We ran r2SCAN on iridium-193 Mössbauer spectra of Mn2IrGe (P4/mmm, no. 123) and found that its quadrupolar splitting for Ir is -4.23 mm/s, its Vzz(Ir) is -26.9 ×10²¹ V/m² and its Ir quadrupolar asymmetry parameter ηQ is 0.34.
We ran r2SCAN+rVV10 on the 197Au Mössbauer spectrum of CuAuGa2Te4 (I-4) and found that its quadrupolar splitting for Au is 0.08 mm/s, its Vzz(Au) is 0.78 ×10²¹ V/m² and its Au quadrupolar asymmetry parameter ηQ is 0.00.
When amorphous Sc0.8Si0.2O1.6 on Ge is calculated with r2SCAN (remark: a learned potential made the glass; this method failed its lab check), the dielectric film density is 3.435 g/cm^3 and the high-frequency dielectric constant of the insulator is 3.733.
When a neutral Al vacancy in Ni2MnAl (Fm-3m) (Al-rich) is calculated with r2SCAN (remark: ends as Ni on Al's site beside a vacancy of Ni), the change in net magnetic moment is 1.1 Bohr magnetons.
When VNiRhZn (P4mm, no. 99) is calculated with r2SCAN+SOC, the MAE per unit volume is -0.085 MJ/m³ and the magnetic anisotropy energy (MAE) is -0.013 meV per magnetic atom.
We ran HSE06 on the O–Nb complex (O_i–Nb_Hf) in baddeleyite-type HfO2 (remark: the host may rearrange around Nb_Hf–O_i(-3); shallow levels aren't counted) and found that its lowest stable charge state q_min is -3 e.
When CaPt2GaAl (I-4m2) is calculated with r2SCAN, the Vzz(Pt) is -17.6 ×10²¹ V/m² and the Pt quadrupolar asymmetry parameter ηQ is 0.08.
When Ca10Pt7Ge3 (P63/mcm) is calculated with r2SCAN, the Ge quadrupolar asymmetry parameter ηQ is 0.19.
When La on Ba's site in Ba4Ta2O9 (P63/m) (site 2b at 0 0 0, in the growth that favours it most) is calculated with r2SCAN with HSE06 band edges (remark: further charges may be stable), the formation energy in the +1 charge state with the Fermi level at the valence band maximum is -3.56 eV and the formation energy in the 0 charge state with the Fermi level at the valence band maximum is 1.21 eV.
We ran r2SCAN+SOC on hole-type charge carriers in MgO (P63/mmc, no. 194) and found that its Seebeck coefficient at room temperature and a carrier concentration of 1e+18 cm⁻³ is 670 μV/K, its Seebeck coefficient at room temperature and a carrier concentration of 1e+19 cm⁻³ is 472 μV/K, its Seebeck coefficient at room temperature and a carrier concentration of 1e+20 cm⁻³ is 278 μV/K and its Seebeck coefficient at room temperature and a carrier concentration of 1e+21 cm⁻³ is 119 μV/K.
When Ca3Pt7B2 (R-3m, no. 166) is calculated with r2SCAN, the Vzz(B) is -0.22 ×10²¹ V/m², the magnitude of e²qQ/h at the B site is 0.215 MHz and the position of the highest-frequency peak in the boron NQR spectrum is 0.108 MHz.
We ran r2SCAN+rVV10 on Na3Li3HgBr8 (R-3m, no. 166) and found that its Vzz(Hg) is 2.17 ×10²¹ V/m², its Hg quadrupolar asymmetry parameter ηQ is 0.00, its magnitude of e²qQ/h at the Hg site is 20.3 MHz and its position of the highest-frequency peak in the mercury NQR spectrum is 10.2 MHz.